Calculated properties

r2SCAN+rVV10 run on amorphous HfO₂ surface bearing 6.7 OH groups per nm², benzotriazole adsorbed, 1.19 nm² supercell (remark: one patch of a glass that a learned potential made) finished: shortest adsorbate–surface N–Hf distance (N of the adsorbate, Hf of the surface) = 2.47 Å, shortest adsorbate–surface N–H distance (N of the adsorbate, H of the surface) = 1.94 Å, shortest adsorbate–surface H–O distance (H of the adsorbate, O of the surface) = 2.02 Å, sum of the Bader net atomic charges over the adsorbed molecule = 0.05 e